When Nb3Pb [Pm-3m] is calculated with PBE (remark: doubtful: the k-mesh, or the interpolation on it, may be too coarse), the D(E) averaged from about 0.2 eV below to about 0.2 eV above E_F is 1.042 states/eV per atom and the Fermi velocity averaged over the Fermi surface is 3.164 10⁵ m/s.